DFT results

MACE-MPA-0 (machine-learned potential) run on HfZrNi4Cu6 (Immm) finished: bulk modulus = 156 GPa
optPBE-vdW run on ordered Zr0.5Ti0.5NiSi (Amm2) finished: cell volume per atom = 15.1 Å³/atom
r2SCAN meta-GGA run on Y3Cu4Si2 (C2/m) finished: E_form = -0.56 eV atom⁻¹
CHGNet 0.3.0 (machine-learned potential) run on V3TaO10 (P1) finished: transverse elastic wave velocity in the polycrystal = 2.645 km s⁻¹, θ_D from the mean sound velocity = 388.9 K
GGA-PBEsol run on Ga6Cu6Zr (Immm), Mn_Cu (site 1 of 2), 16.7% Mn finished: DOS near E_F (about ±0.4 eV) = 0.436 states/eV per atom, spin polarization near the Fermi level = -19.19 %, total magnetic moment per cell = 2.427 Bohr magnetons, largest on-site spin moment = 2.406 Bohr magnetons
r2SCAN meta-GGA run on MoTi2Ge2Si4 (C222), Sn_Ge, 1 in 8 finished: substitutional energy = 1.10 eV
HSE06 hybrid DFT run on In4P2AsSb (Cm), neutral P-on-Sb antisite (site 2 of 2), 32-atom cell finished: calculated largest energy gap near the Fermi level = 0.368 eV, calculated HOMO-LUMO gap = 0.368 eV
SevenNet-0 (machine-learned potential) run on (10-11)-oriented SnTi2O6 surface (P-31m), 12.4 Å film finished: E_surf = 0.65 J/m²
GGA-PBEsol run on ordered Mg0.4Cd0.6Se (Cm), As_Se (site 1 of 5), 1 in 15 finished: calculated largest energy gap near the Fermi level = 0.963 eV, calculated HOMO-LUMO gap = 0.000 eV
PBEsol+DMFT run on Mn8N, thin film exposing the (111) face, about 8 Å thick, with Ni for the outermost Mn finished: maximum long-time d-shell magnetic moment in the paramagnetic phase = 1.592 Bohr magnetons, instantaneous d-shell moment (maximum over sites) = 2.591 Bohr magnetons, quasiparticle mass enhancement 1/Z = 2.117
r2SCAN+rVV10 run on ThNI, sheet finished: conduction band minimum below the vacuum level = 3.06 eV
GGA-PBEsol run on AlCd2AgSe4 (I-42m) finished: E_form = -0.57 eV atom⁻¹